When Tc3NaSb2 (C2/m) is calculated with r²SCAN, the ΔHf is -0.19 eV per atom.